[r2SCAN+rVV10] CoNi2P (C2): density = 8.17 g/cm³, energy above competing phases = 40 meV/atom, cohesive energy = 4.97 eV/atom, states at Fermi level = 0.61 per eV per atom
[r2SCAN] Mg₃B₆C₈ (P6₃, no. 173): formation energy = -0.16 eV per atom